DFT results

crystal  space group  system  functional  remark  result
rhombohedral InBi2Se4  R-3m  -  LDA+SOC  -  electronic DOS in a window of about ±0.2 eV centered on the Fermi energy 0.559 states/eV per atom
monoclinic In2Ga4PAs5  Cm  -  HSE06  -  calculated width of the largest electronic gap close to E_F 1.073 eV; calculated E_LUMO − E_HOMO 1.073 eV
cubic TaNi3  Pm-3n  niobium atom occupying a tantalum lattice site, substituted fraction x = 1/8  HSE06  -  electronic DOS in a window of about ±0.4 eV centered on the Fermi energy 0.519 states/eV per atom
Heusler TaCo2Al  -  arsenic atom occupying a cobalt lattice site, substituted fraction x = 1/16  r²SCAN  -  ΔE_sub 2.47 eV
tetragonal Y2Pt2Bi(100) slab  P4/mbm  thickness t = 7.9 Å  r²SCAN  -  surface energy σ 1.21 J/m2
monoclinic K2ZnTe2  C2/c  neutral vacancy on the potassium sublattice, 30-atom host supercell, chemical potentials taken from the elemental phases  optB88-vdW  doubtful: it includes the strain energy of another functional's geometry  E_form 3.01 eV
monoclinic PtAuBi6  C2/m  neutral vacancy on the gold sublattice, periodic cell with 32 atoms  v2-sregTM  -  electronic DOS in a window of about ±0.4 eV centered on the Fermi energy 0.496 states/eV per atom
V2Al3  P4/m  (110) surface, 8.5 Å film  r2SCAN+rVV10  -  surface energy σ 2.51 J/m2
tetragonal scheelite BVO  I4_1/a  -  LDA  doubtful: it includes the strain energy of another functional's geometry  formation energy from the elements -2.29 eV/atom
orthorhombic Sr2IrAuIn4  Amm2  neutral vacancy on the gold sublattice, periodic cell with 32 atoms  HSE06  -  electronic DOS in a window of about ±0.4 eV centered on the Fermi energy 0.410 states/eV per atom
Ni9Ga3BC2  P-3m1  -  PET-OMat-S (machine-learned potential)  -  highest Γ-point phonon frequency of the simulation cell 715.5 cm⁻¹
orthorhombic TaNiP(010) slab  Pnma  thickness t = 3.6 Å  r²SCAN  -  surface energy σ 2.18 J/m2